Calculated properties

CuAl3As2Se2 in P-4m2 was studied in HSE06 hybrid DFT, where its theoretical least direct gap equals 2.03 eV and its theoretical band gap with spin-orbit coupling equals 1.97 eV. Within HSE06 hybrid DFT, monoclinic WSn₃O₆ in C2/c, monoclinic is found to have a theoretical least direct gap of 1.86 eV, a density of 6.28 g/cm³ and an energy above competing phases of 190 meV/atom.